Computed values

We ran PBEsol on ordered Ga0.5Al0.5P (Cm, monoclinic) ((001)-plane biaxial strain: +1.6%) and found that its lattice parameter a is 13.00 Å, its lattice parameter b is 3.922 Å, its length of lattice vector c is 6.611 Å, its calculated density is 3.185 g/cc, its mean distance to the closest neighbouring atom is 2.370 Å and its smallest first-neighbour distance of gallium is 2.367 Å.

We ran r2SCAN on C54 RuAl2 (+1% uniaxial strain parallel to [100]) and found that its energy difference ΔE with respect to the unstrained lattice is 1.350 meV per atom and its applied uniaxial stress (σ > 0 for tension) is 3.248 GPa.